{"compound": "cubic ordered Mg0.75Zn0.25Se", "space_group": "P-43m", "method": "G0W0 with spin-orbit coupling", "calculated energy gap [eV]": 3.92}
{"compound": "CuBeGaSe3", "space_group": "Cm", "method": "HSE06", "calculated smallest direct gap [eV]": 1.79}
{"compound": "monoclinic Tl2CeCu2Se4", "space_group": "C2/m", "method": "HSE06, with r²SCAN's spin-orbit correction", "calculated bandgap of the photodiode absorber [eV]": 1.13}
{"compound": "monoclinic MgCd2Te3", "space_group": "Cc", "method": "AMSET without the carriers' screening of phonons (r²SCAN's bands fitted to HSE06's, with spin-orbit coupling)", "n-type Seebeck coefficient S (10¹⁹ cm⁻³, 900 K, AMSET) [uV/K]": -200, "inverse electron lifetime due to polar phonons in the impurity-free crystal at 900 K [per ps]": 118.5, "polar optical phonon (POP) fraction of intrinsic electron scattering at 900 K [%]": 94}
{"compound": "alpha-Al2O3", "space_group": "R-3c", "method": "r²SCAN", "wavenumber of the softest optical phonon [cm^-1]": 306, "spectral width with ε′ < 0 between 770 and 1250 cm⁻¹ [cm^-1]": 107.2}
{"compound": "hexagonal Y10Sn3Sb3", "space_group": "P-62m", "method": "r²SCAN", "formation energy per atom [eV/atom]": -0.98}
{"compound": "MnCrO4", "space_group": "Cmcm", "method": "r²SCAN+U", "highest magnetic moment on any atom [μ_B]": 4.06, "saturation magnetisation μ_0M_s [T]": 0.77, "magnetic energy difference ΔE = E_other − E_FM (lowest-energy other order) [meV per magnetic atom]": 2, "lab value": "Mn0.5Cr0.5O2 (alloy, orthorhombically distorted rutile, CaCl2 type, Pnnm): saturation moment per atom = 0.107 μB"}
{"compound": "hexagonal HfB2", "method": "r²SCAN+rVV10", "magnetization M [μB/atom]": 0.00}
{"compound": "rhombohedral La3ScO6", "space_group": "R-3", "method": "HSE06", "magnetization M [μB/atom]": 0.00}
{"compound": "tetragonal AgInSiSe4", "space_group": "I-4", "method": "r²SCAN+rVV10", "magnetization M [μB/atom]": 0.00}
{"compound": "orthorhombic DyPt2Si", "space_group": "Pnma", "method": "isotropic Eliashberg theory in r²SCAN", "isotropic Eliashberg T_c [K]": 0.7}
{"compound": "orthorhombic ZnAl2GeN4", "space_group": "Pmn21", "system": "carriers: both", "method": "PBEsol, with HSE06's band energies", "μ_e (best axis, full e–ph matrix elements) [cm2/V·s]": 840, "n-type weighted mobility μ_n(m_d*/m_0)^(3/2) [cm2/V·s]": 110, "electron momentum relaxation time [fs]": 120, "abs(S) at n_e = 10¹⁸ cm⁻³ (same model) [uV/K]": 290, "acoustic-mode share of the resistance to electron transport, to the nearest 5 percent [%]": 25, "DOS effective mass m*_d of electrons with HSE06 band energies [m_0]": 0.27}
{"compound": "cubic Sc4Os7Ge6", "space_group": "Im-3m", "method": "r²SCAN, for the best-conducting or the mean polarisation", "remark": "above a zero of ε1 at 0.72 eV that is too damped to count", "energy of the first plasmon for the polarisation of highest conductivity or averaged over polarisations [eV]": 21.37}
{"compound": "CaCu3Mn2Ru2O12", "space_group": "Pn-3", "system": "wavelength: 633, thickness: 10", "method": "r²SCAN", "minimum principal-axis plasma energy ħω_p,min [eV]": 1.68, "intermediate principal plasma energy normalized to the largest": 1, "reflectivity at 633 nm [%]": 33, "localized surface plasmon resonance quality factor −ε_1/ε_2 at 633 nm": 0.00, "CIE L*": 61, "colour coordinate a*": 2}
{"compound": "rhombohedral Bi2In2Se5", "space_group": "R3m", "method": "r²SCAN+rVV10", "rigidity modulus [GPa]": 17, "Young's modulus [GPa]": 44}
{"compound": "orthorhombic CdAsP", "space_group": "I212121", "method": "r²SCAN+rVV10", "ρ [g/cm³]": 5.17, "energy above the convex hull of competing phases [meV per atom]": 24, "cohesion energy [eV/atom]": 2.78}
{"compound": "TcSi", "space_group": "P213", "method": "r²SCAN, with independent particles", "film k at 365 nm": 2.36, "index of refraction of the film at 365 nm": 3.19}
{"compound": "trigonal LiZr3Te6", "space_group": "P-3m1", "method": "the Boltzmann equation for a metal (on r²SCAN's electron-phonon coupling, with PBEsol's spin-orbit correction)", "electron mean free path λ at room temperature (r2SCAN, with any SOC correction) [nm]": 3.9, "phonon-limited electrical resistivity at room temperature (r2SCAN, including any spin-orbit correction) [μΩ-cm]": 134.54, "r2SCAN resistivity of a square wire of width 8 nm at room temperature, including any spin-orbit correction [μΩ-cm]": 114.8, "Drude relaxation time at room temperature (r2SCAN, with any spin-orbit correction) [fs]": 6.2, "resistivity anisotropy ρ_max/ρ_min": 32.78, "minimum eigenvalue of the electron-phonon resistivity tensor ρ_e-ph at room temperature [μΩ-cm]": 91.06}
{"compound": "zinc-blende BePo", "space_group": "F-43m", "method": "strained cells' levels (r²SCAN, without spin-orbit coupling)", "deformation potential constant for holes [eV]": 1.7}
{"compound": "Li2BaSnTe4", "space_group": "I-42m", "method": "a model fitted to full electron-phonon transport (PBEsol, on bands fitted to HSE06's)", "optimal orientation-averaged n-type S²σ from a model fitted to full e-ph matrix elements [μW/(cm K²)]": 4.3}
{"compound": "Ca4Ti3O10", "space_group": "Pbca", "system": "(001) surface", "method": "r²SCAN+rVV10", "surface formation energy [J/m²]": 1.08}
{"compound": "YAlN2", "space_group": "Pmc21", "method": "HSE06", "lattice thermal conductivity along the most conductive direction at room temperature from the Boltzmann transport equation with HSE06 [W/m·K]": 31.34}
{"compound": "spinel Co3O4", "method": "r²SCAN with the gap of HSE06, with independent particles", "film k at 365 nm": 0.40, "index of refraction of the film at 365 nm": 3.60}
{"compound": "monoclinic Ag5Ga(001) slab", "space_group": "C2/m", "method": "r²SCAN", "surface formation energy [J/m²]": 0.88}
{"compound": "tetragonal Ag2PSe4", "space_group": "I-42m", "system": "start: r²SCAN", "method": "G0W0@r²SCAN", "hot-electron lifetime at 2 eV (G0W0) [fs]": 8.4, "inelastic mean free path (IMFP) of 2 eV electrons from G₀W₀ [nm]": 1.5, "hot-hole lifetime at 2 eV (G0W0) [fs]": 1.2, "inelastic scattering length of holes at 2 eV in the G0W0 approximation [nm]": 0.303, "inelastic mean free path (IMFP) of 5 eV electrons from G₀W₀ [nm]": 0.7}
{"compound": "monoclinic ZnGa2TeS3", "space_group": "P2/m", "method": "a photodiode's simulation (drift-diffusion, with HSE06's gap and carriers and r²SCAN+rVV10's spectrum)", "bandwidth (BW) as a photodiode [GHz]": 2.79, "bandwidth-efficiency product [GHz]": 0.05, "saturation current density J_sat [A/cm²]": 601.7, "QE at 980 nm [%]": 2}
{"compound": "rhombohedral Ca3Nb2O8", "space_group": "R-3m", "method": "r²SCAN with the gap of HSE06, with independent particles", "max. principal optical refractive index extrapolated to zero photon energy": 1.94, "single-oscillator energy E_0 [eV]": 9.7}
{"compound": "cubic Cd4OS3", "space_group": "P-43m", "system": "temperature: 300, mass of: Cd, mass: 65.4", "method": "Boltzmann equation in the hybrid HSE06, with Cd's mass set to 65.4", "average κ_L at room temperature (HSE06 BTE, one element's mass modified) [W/m·K]": 9.44, "maximum directional κ_lat at room temperature from the phonon BTE with HSE06 force constants and an artificial mass for one element [W/m·K]": 9.44, "smallest principal value of the HSE06 BTE lattice thermal conductivity tensor at room temperature with the mass of one element artificially altered [W/m·K]": 9.44, "ratio of maximum to minimum directional lattice thermal conductivity at room temperature from the Boltzmann transport equation with HSE06 and a modified atomic mass for one element": 1.00, "HSE06-BTE mean phonon thermal conductivity κ_ph at room temperature with no isotope disorder and the mass of one element substituted [W/m·K]": 9.61, "average fractional linewidth Γ/ω at room temperature from the HSE06 phonon BTE with a fictitious mass for one atomic species [%]": 2.25}
{"compound": "rhombohedral ZnMnF6", "space_group": "R-3", "system": "temperature: 300", "method": "HSE06", "HSE06-BTE ratio of four-phonon to total scattering for heat-conducting modes at room temperature [%]": 19.4, "phonon mean free path at which the normalized cumulative κ_L reaches 0.5 (BTE with HSE06, T = 300 K) [nm]": 12.6}
{"compound": "cubic Mg3ZnN", "space_group": "Pm-3m", "method": "r²SCAN", "formation energy per atom [eV/atom]": -0.38}
{"compound": "scheelite-type ZrGeO4", "method": "r²SCAN", "r2SCAN phonon thermal conductivity in the a direction at room temperature from Boltzmann transport theory [W/m·K]": 15.13, "b-axis lattice thermal conductivity at room temperature from the Boltzmann transport equation with r2SCAN [W/m·K]": 15.13, "c-axis phonon thermal conductivity κ_ph at room temperature (Boltzmann transport equation, r²SCAN meta-GGA) [W/m·K]": 9.51, "phonon mean free path at 50% cumulative lattice thermal conductivity at room temperature (BTE, r2SCAN) [nm]": 33.5, "lattice contribution to the thermal conductivity at room temperature (directional average, single isotope per element, r2SCAN + BTE) [W/m·K]": 13.56, "Γ_4ph/Γ_total of heat-carrying phonons at room temperature (r2SCAN, BTE) [%]": 2.1}
{"compound": "trigonal Pb2La4I2Cl", "space_group": "P-3m1", "method": "anisotropic Eliashberg theory in r²SCAN", "superconducting transition temperature from anisotropic Eliashberg theory with the r2SCAN functional [K]": 0.0}